Q: What does rev-vdW-DF2 give for C$_2$H$_6$ adsorbed on the Ru(0001) surface?
A: The longest C-H bond length within the adsorbate is 1.12 Å and the C-C bond length within the adsorbate is 1.52 Å.

Task: estimate the rev-vdW-DF2 result for CH$_3$I adsorbed on the Si-terminated (10$\bar{1}$1) surface of hexagonal MoSi$_2$.
Answer: longest C-H bond length within the adsorbate 1.10 Å and C-I bond length within the adsorbate 2.15 Å